{"compound": "KTlCl₄", "space_group": "I4₁/a", "method": "r2SCAN+rVV10", "occupied Cl 3p band center relative to the valence band maximum [eV]": -0.98}
{"compound": "MnSnI4", "space_group": "C2/m", "method": "r2SCAN+U+rVV10", "occupied I 5p band center relative to the valence band maximum [eV]": -2.55}
{"compound": "SrCa2Sn3Te6", "space_group": "C2/m", "method": "r2SCAN+rVV10", "occupied Te 5p band center relative to the valence band maximum [eV]": -2.41}
{"compound": "Rb₂EuI₄", "space_group": "Pbam", "method": "r2SCAN+rVV10", "occupied I 5p band center relative to the valence band maximum [eV]": -3.58}
{"compound": "InTeI", "space_group": "P2₁/c", "method": "r2SCAN+rVV10", "occupied Te 5p band center relative to the valence band maximum [eV]": -1.93, "I 5p electron count per atom (filled states)": 5.3, "occupied I 5p band center relative to the valence band maximum [eV]": -1.41}
{"compound": "Sn₂VBr₆", "space_group": "P2₁/c", "method": "r2SCAN+U+rVV10", "occupied Br 4p band center relative to the valence band maximum [eV]": -2.97}
{"compound": "Cs2CdHfS4", "space_group": "Fddd", "method": "r2SCAN+rVV10", "occupied S 3p band center relative to the valence band maximum [eV]": -1.18}
{"compound": "NpH₂Br₆", "space_group": "Pnnm", "method": "r2SCAN+rVV10", "occupied Br 4p band center relative to the valence band maximum [eV]": -1.89}
{"compound": "CaZnInBr5", "space_group": "C2/c", "method": "r2SCAN+rVV10", "occupied Br 4p band center relative to the valence band maximum [eV]": -2.17}
{"compound": "Cd2Ge2AsP3", "space_group": "C2", "method": "r2SCAN", "occupied As 4s band center relative to the valence band maximum [eV]": -10.73, "As 4p electron count per atom (filled states)": 3.9, "occupied As 4p band center relative to the valence band maximum [eV]": -2.60, "P 3p electron count per atom (filled states)": 4.0, "occupied P 3p band center relative to the valence band maximum [eV]": -2.93}
{"compound": "Rb2InTiCl6", "space_group": "P21/c", "method": "r2SCAN+U+rVV10", "occupied Ti 3d band center relative to the valence band maximum [eV]": -2.44, "Cl 3p electron count per atom (filled states)": 5.6, "occupied Cl 3p band center relative to the valence band maximum [eV]": -2.99}
{"compound": "Cs₃Np₂Cl₉", "space_group": "R3̄c", "method": "r2SCAN+U", "occupied Cl 3p band center relative to the valence band maximum [eV]": -2.99}
{"compound": "MgTlBi", "space_group": "Pnma", "method": "r2SCAN+rVV10", "occupied Bi 6p band center relative to the valence band maximum [eV]": -1.93}
{"compound": "Zn3Ga2Te6", "space_group": "C2", "method": "r2SCAN+rVV10", "occupied Te 5s band center relative to the valence band maximum [eV]": -11.16, "Te 5p electron count per atom (filled states)": 4.6, "occupied Te 5p band center relative to the valence band maximum [eV]": -2.56}
{"compound": "Mg₂Ga₃CrS₈", "space_group": "R3̄m", "method": "r2SCAN", "occupied S 3p band center relative to the valence band maximum [eV]": -2.22}
{"compound": "RbK₃Th₂Te₆", "space_group": "C2/m", "method": "r2SCAN+rVV10", "occupied Th 5f band center relative to the valence band maximum [eV]": -0.96, "Te 5s electron count per atom (filled states)": 1.7, "occupied Te 5s band center relative to the valence band maximum [eV]": -9.84, "Te 5p electron count per atom (filled states)": 4.8, "occupied Te 5p band center relative to the valence band maximum [eV]": -1.39}